Calculated properties

## a single Hf adatom on Zn(0001)
transition-state theory on RPBE with r2SCAN+rVV10's prefactor results
remark: the same calculation in r2SCAN+rVV10 missed its lab check on barriers
hopping rate per path in the easiest direction at 25 °C: 0.0052 s⁻¹
hopping rate per path in the easiest direction at 100 °C: 5.0 s⁻¹
hopping rate per path in the easiest direction at 250 °C: 13000 s⁻¹
hopping rate per path in the easiest direction at 400 °C: 990000 s⁻¹

## one In adatom on unpassivated Ge(100) with buckled Ge–Ge dimers in a p(2×2) arrangement
transition-state theory on HSE06//r2SCAN+rVV10 with r2SCAN+rVV10's prefactor results
remark: the same calculation in r2SCAN+rVV10 missed its lab check on barriers; may depend on the cell and k-mesh; the prefactor is assumed, and may be tenfold off; only a scale, as the barrier is under 3 kT
hopping rate per path in the easiest direction at 400 °C: 1.2e+11 s⁻¹

## lone Ge ad-atom directly on AlN(10-10), with no layer in between
transition-state theory on rev-vdW-DF2 with r2SCAN+rVV10's prefactor results
remark: the same calculation in r2SCAN+rVV10 missed its lab check on barriers; assumes that the spin changes freely along the path
hopping rate per path in the easiest direction at 25 °C: 1.5e+09 s⁻¹
hopping rate per path in the easiest direction at 100 °C: 6.7e+09 s⁻¹
hopping rate per path in the easiest direction at 250 °C: 3.7e+10 s⁻¹
hopping rate per path in the easiest direction at 400 °C: 9.7e+10 s⁻¹

## single Co adatom on the Cu(111) surface whose outermost layer is one-quarter Au
transition-state theory on RPBE with r2SCAN+rVV10's prefactor results
remark: not checked against measurements; the added element's arrangement is assumed
hopping rate per path in the easiest direction at 25 °C: 1.5e+08 s⁻¹
hopping rate per path in the easiest direction at 100 °C: 9.9e+08 s⁻¹
hopping rate per path in the easiest direction at 250 °C: 8.7e+09 s⁻¹
hopping rate per path in the easiest direction at 400 °C: 2.9e+10 s⁻¹

## single Y atom adsorbed on Au(111)
transition-state theory on PBEsol with r2SCAN+rVV10's prefactor results
remark: the same calculation in r2SCAN+rVV10 missed its lab check on barriers; only a scale, as the barrier is under 3 kT
hopping rate per path in the easiest direction at 25 °C: 1.8e+11 s⁻¹
hopping rate per path in the easiest direction at 100 °C: 3e+11 s⁻¹
hopping rate per path in the easiest direction at 250 °C: 5.7e+11 s⁻¹
hopping rate per path in the easiest direction at 400 °C: 8.1e+11 s⁻¹

## single Sn atom adsorbed on Re(0001)
transition-state theory on r2SCAN+rVV10 results
remark: this method missed its lab check on barriers; only a scale, as the barrier is under 3 kT
hopping rate per path in the easiest direction at 400 °C: 1.5e+11 s⁻¹

## a single Ir adatom on Ag(111) under 1.5% of biaxial compression
transition-state theory on PBEsol with r2SCAN+rVV10's prefactor results
remark: not checked against measurements; functionals disagree on its spin; only a scale, as the barrier is under 3 kT
hopping rate per path in the easiest direction at 25 °C: 1.2e+11 s⁻¹
hopping rate per path in the easiest direction at 100 °C: 2e+11 s⁻¹
hopping rate per path in the easiest direction at 250 °C: 3.6e+11 s⁻¹
hopping rate per path in the easiest direction at 400 °C: 5.1e+11 s⁻¹

## isolated Zn_ad on Cl:Si(100)-(2×1) (one Si–Cl bond per dimer atom)
transition-state theory on PBEsol with r2SCAN+rVV10's prefactor results
remark: the same calculation in r2SCAN+rVV10 missed its lab check on barriers; it may desorb before it hops
hopping rate per path in the easiest direction at 25 °C: 41 s⁻¹
hopping rate per path in the easiest direction at 100 °C: 6300 s⁻¹
hopping rate per path in the easiest direction at 250 °C: 2e+06 s⁻¹
hopping rate per path in the easiest direction at 400 °C: 4.7e+07 s⁻¹

## single Ta atom adsorbed on Rh(100)
transition-state theory on PBEsol with r2SCAN+rVV10's prefactor results
remark: the same calculation in r2SCAN+rVV10 missed its lab check on barriers; the adatom is metastable, as it's lower once it enters or rearranges the surface
hopping rate per path in the easiest direction at 25 °C: 2e-11 s⁻¹
hopping rate per path in the easiest direction at 100 °C: 8.4e-07 s⁻¹
hopping rate per path in the easiest direction at 250 °C: 0.15 s⁻¹
hopping rate per path in the easiest direction at 400 °C: 130 s⁻¹

## single Cu adatom on the Al(111) surface whose outermost layer is one-quarter Ga
transition-state theory on RPBE with r2SCAN+rVV10's prefactor results
remark: not checked against measurements; the adatom is metastable, as it's lower once it enters or rearranges the surface; the added element's arrangement is assumed
hopping rate per path in the easiest direction at 25 °C: 9.5e+09 s⁻¹
hopping rate per path in the easiest direction at 100 °C: 3e+10 s⁻¹
hopping rate per path in the easiest direction at 250 °C: 1.1e+11 s⁻¹

## single H atom adsorbed on W(100)
transition-state theory on RPBE with r2SCAN+rVV10's prefactor results
remark: the same calculation in r2SCAN+rVV10 missed its lab check on barriers
hopping rate per path in the easiest direction at 25 °C: 7.4e+06 s⁻¹
hopping rate per path in the easiest direction at 100 °C: 1.5e+08 s⁻¹
hopping rate per path in the easiest direction at 250 °C: 4.9e+09 s⁻¹
hopping rate per path in the easiest direction at 400 °C: 3.4e+10 s⁻¹

## single F atom adsorbed on Ir(100)
transition-state theory on r2SCAN+rVV10 results
remark: this method missed its lab check on barriers
hopping rate per path in the easiest direction at 25 °C: 1.4e+08 s⁻¹
hopping rate per path in the easiest direction at 100 °C: 1.3e+09 s⁻¹
hopping rate per path in the easiest direction at 250 °C: 1.6e+10 s⁻¹
hopping rate per path in the easiest direction at 400 °C: 6.7e+10 s⁻¹

## single sodium adatom on 4H-SiC(0001) bearing one H on each top Si atom
transition-state theory on r2SCAN+rVV10 results
remark: this method missed its lab check on barriers; may depend on the cell and k-mesh; only a scale, as the barrier is under 3 kT
hopping rate per path in the easiest direction at 25 °C: 5.3e+11 s⁻¹
hopping rate per path in the easiest direction at 100 °C: 7.1e+11 s⁻¹
hopping rate per path in the easiest direction at 250 °C: 1e+12 s⁻¹
hopping rate per path in the easiest direction at 400 °C: 1.2e+12 s⁻¹

## single Mo adatom on monolayer h-BN under 3% of biaxial tension
transition-state theory on r2SCAN+rVV10 results
remark: this method missed its lab check on barriers; a barrier under about 0.01 eV isn't resolved; the prefactor is assumed, and may be tenfold off; only a scale, as the barrier is under 3 kT
hopping rate per path in the easiest direction at 25 °C: 5.7e+12 s⁻¹
hopping rate per path in the easiest direction at 100 °C: 7.3e+12 s⁻¹
hopping rate per path in the easiest direction at 250 °C: 1e+13 s⁻¹
hopping rate per path in the easiest direction at 400 °C: 1.4e+13 s⁻¹

## lone Ti ad-atom directly on RuAl(110), with no layer in between
transition-state theory on r2SCAN+rVV10 with rev-vdW-DF2's prefactor results
remark: this method missed its lab check on barriers; the program warned about an electronic state; the slab's magnetism may be an artefact
hopping rate per path in the easiest direction at 25 °C: 1.2e-06 s⁻¹
hopping rate per path in the easiest direction at 100 °C: 0.0090 s⁻¹
hopping rate per path in the easiest direction at 250 °C: 230 s⁻¹
hopping rate per path in the easiest direction at 400 °C: 64000 s⁻¹

## lone S ad-atom directly on NiAl(110), with no layer in between
transition-state theory on RPBE with r2SCAN+rVV10's prefactor results
remark: the same calculation in r2SCAN+rVV10 missed its lab check on barriers
hopping rate per path in the easiest direction at 25 °C: 6000 s⁻¹
hopping rate per path in the easiest direction at 100 °C: 350000 s⁻¹
hopping rate per path in the easiest direction at 250 °C: 3.7e+07 s⁻¹
hopping rate per path in the easiest direction at 400 °C: 4.8e+08 s⁻¹